Simulation summary

Q: What does GGA-PBEsol give for Cd2Cu4S3Se3 [P3m1]?
A: The elastic stiffness constant C33 is 125.9 GPa, the elastic stiffness constant C44 is 12.55 GPa, the Poisson's ratio (Hill) is 0.420, the polycrystalline longitudinal sound velocity is 4.025 km s⁻¹, the polycrystalline transverse sound velocity is 1.495 km s⁻¹ and the Debye temperature derived from elastic moduli is 185.0 K.

Q: What does GGA-PBEsol give for In2Ga2P3Bi [R3m]?
A: The elastic stiffness constant C33 is 116.8 GPa, the elastic stiffness constant C44 is 26.67 GPa, the Poisson's ratio (Hill) is 0.290, the polycrystalline longitudinal sound velocity is 4.289 km s⁻¹, the polycrystalline transverse sound velocity is 2.332 km s⁻¹ and the Debye temperature derived from elastic moduli is 263.1 K.